First-principles data

Within DFT (PBEsol), CuCo (space group P-6m2) is found to have a volume of 10.9 Å³ per atom.

A (001)-oriented film of TaC (thickness ≈ 11 Å, Ti substituted for the outermost Ta) was studied in DFT (PBE), where its work function equals 3.92 eV.

Within PET-OMat-S (machine-learned potential), a neutral Se interstitial in WMoS2Se2 (space group P-6m2) (24-atom cell, from the pure elements) (remark: doubtful: it includes the strain energy of another functional's geometry) is found to have a defect formation energy of 4.32 eV.

TiCo2Mn (space group Fm-3m) was studied in revPBE (remark: doubtful), where its density of states within about 0.2 eV of the Fermi level equals 0.445 states/eV per atom and its spin polarisation near the Fermi level equals 52.87 %.

Within DFT-LDA, a nanosheet of ordered GeS0.5Se0.5 (space group Pmc2_1) (thickness of 3 layers) (remark: doubtful) is found to have an electron affinity of 4.06 eV.

Within MACE-MPA-0 (machine-learned potential), the (010) facet of VTiSi4 (space group Amm2) (film 7.0 angstroms in thickness) is found to have a surface energy of 1.94 J/m².

Within DFT-LDA, the (110) facet of Sn4PbSe5 (space group I4/mmm) (film 6.0 angstroms in thickness) is found to have an ionization potential of 4.18 eV.

The (10-11) facet of Cu4Pt (space group R-3m) (film 4.5 angstroms in thickness) was studied in DFT-LDA, where its density of states within about 0.2 eV of the Fermi level equals 0.380 states/eV per atom.

Within DFT (r2SCAN), CdZn3Te2Se2 (space group Cmm2) is found to have a lattice constant a of 8.481 Å, a lattice constant b of 8.533 Å and a lattice constant c of 5.988 Å.

Within rSCAN, ordered AlAs0.75Sb0.25 (space group Pmm2) (remark: doubtful) is found to have a hole mass (harmonic mean over directions) of 0.365 m_e.

A nanosheet of CdCl2 (space group R-3m) (thickness of 4 layers) was studied in PBE+D3(BJ), where its mean distance to the nearest neighbour equals 2.649 Å, its height between the outermost atoms equals 20.53 Å and its mean spacing of the layers equals 5.874 Å.

Within DFT-LDA, a neutral S interstitial in ZrTiS4 (space group P21/m) (24-atom cell) is found to have a computed widest gap near the Fermi level of 0.382 eV and a computed gap between filled and empty levels of 0.382 eV.

Within DFT (PBEsol), the (0001) facet of CuAl2 (space group P-3m1) (film 12.4 angstroms in thickness) (remark: doubtful: it includes the strain energy of another functional's geometry) is found to have a surface energy of 1.35 J/m².

The (100) facet of Ti2LaKO6 (space group I-42m) (film 5.5 angstroms in thickness) was studied in DFT (PBEsol), where its surface energy equals 0.83 J/m².

Within LAK, a neutral potassium monovacancy (V_K) in Cu4KS3 (space group P4/mmm) (32-atom simulation cell, with respect to the elemental phases) (remark: doubtful: it includes the strain energy of another functional's geometry) is found to have a defect formation energy of 2.57 eV.

Within optB88-vdW, antimony incorporated on the silicon sublattice (Sb_Si) (site 2 of 2) in ordered Sn0.25Si0.75O2 (space group P2/m) (1/12 substitution) (remark: doubtful: it includes the strain energy of another functional's geometry) is found to have a substitution energy of 5.86 eV.

Within PET-OMAD-S (machine-learned potential), the (10-10) facet of Hf2S (space group P6_3/mmc) (film 5.9 angstroms in thickness) is found to have a surface energy of 1.99 J/m².

Within DFT (PBE), oxygen incorporated on the carbon sublattice (O_C) (next to 3 Nb and 3 Zr) in ZrNb2C3 (space group P-3m1) (O doping level: 8.33%) is found to have a density of states within about 0.4 eV of the Fermi level of 0.293 states/eV per atom.

Within hybrid DFT (HSE06), the (110) facet of coloradoite (HgTe) (film 11.5 angstroms in thickness) is found to have a computed band gap of 1.01 eV. Measurements on bulk HgTe (zincblende, F-43m) find a band gap of 0.0 eV (298 K, zero-gap, direct).

The (100) facet of ordered Zr0.5Ti0.5O2 (space group Pmma) (film 5.8 angstroms in thickness) was studied in DFT (PBE), where its ionization potential equals 6.53 eV.

Cd4S3O (space group P-43m) was studied in SevenNet-l3i5 (machine-learned potential), where its shear modulus (Hill average) equals 14.86 GPa, its Young's modulus (Hill average) equals 41.20 GPa, its highest zone-centre vibration of the computed cell equals 340.5 cm⁻¹, its energy of mixing from CdO and CdS in the F-43m structure equals 33.44 meV/atom, its Poisson's ratio (Hill average) equals 0.386 and its longitudinal speed of sound in a polycrystal equals 4.031 km/s.

Within SevenNet-0 (machine-learned potential), a neutral O vacancy in O3-NaScO2 (space group R-3m) (28-atom cell, from the pure elements) is found to have a defect formation energy of 7.26 eV.

Within rev-vdW-DF2, a nanosheet of 2H-MoTe2 (thickness of 2 layers) (remark: doubtful) is found to have a hole mass (harmonic mean over directions) of 8.410 m_e.

Within PBE+D3, barium incorporated on the strontium sublattice (Ba_Sr) in cubic SrF2 (1/8 substitution) (remark: doubtful: it includes the strain energy of another functional's geometry) is found to have a substitution energy of 0.34 eV.